## O6 Pb2 Zr1 (Pnnm)
DFT-HSE06 results
volume: 13 Å³/atom

## C1 Gd2 (P-3m1)
DFT-r2SCAN results
volume: 24 Å³/atom